Calculated properties

With transition-state theory on r2SCAN+rVV10, we obtain for HfCl4 adsorbed on a full inhibitor layer of methanesulfonic acid (bound by MeSO3H + OH* → CH3SO3* + H2O; 4.2 per nm²), less one molecule per cell, on amorphous HfO2 surface with an OH density of 6.7 nm⁻² (at a gas pressure of 10 Pa, in a 1.19 nm² simulation cell) (remark: not checked against measurements; one patch of a glass that a learned potential made; the reference layer relaxed to a lower form; with estimated vibrations) a log10 of the fractional coverage of physisorbed or chemisorbed intact molecules in equilibrium with the gas at 250 °C, not counting reactions of -1.8.
Calculations on (1,3-cyclohexadiene)(p-cymene)ruthenium adsorbed on a full inhibitor layer of bis(dimethylamino)dimethylsilane (bound by SiMe2(NMe2)2 + H* → SiC4H12N* + C2H7N; 2.1 per nm²) on amorphous SiO2 surface with an OH density of 4.1 nm⁻² (at a gas pressure of 10 Pa, in a 1.45 nm² simulation cell) with transition-state theory on r2SCAN+rVV10 (remark: not checked against measurements; one patch of a glass that a learned potential made; the slab has a lower form; with estimated vibrations) yield a log10 of the fractional coverage of physisorbed or chemisorbed intact molecules in equilibrium with the gas at 250 °C, not counting reactions of -7.9.
Calculations on HfCl4 adsorbed on Si0.5Ge0.5(100)-(2×1), with one H on each dimer atom (1.22 nm² cell, gas at 10 Pa) with transition-state theory on HSE06-D3(BJ)//r2SCAN+rVV10 (remark: not checked against measurements; one random arrangement of the alloy) yield a log10 of the fractional coverage of physisorbed or chemisorbed intact molecules in equilibrium with the gas at 250 °C, not counting reactions of -6.0.
Calculations on H2O adsorbed on a full inhibitor layer of (dimethylamino)trimethylsilane (bound by SiMe3(NMe2) + H* → SiC3H9* + C2H7N; 2.7 per nm²) on amorphous Al2O3 with 7.2 OH per nm² (1.11 nm² cell, gas at 10 Pa) with transition-state theory on optB88-vdW//r2SCAN+rVV10 (remark: r2SCAN+rVV10 missed its lab check on layers' densities and losses; one patch of a glass that a learned potential made; the slab has a lower form) yield a log10 of the fractional coverage of physisorbed or chemisorbed intact molecules in equilibrium with the gas at 250 °C, not counting reactions of -5.2.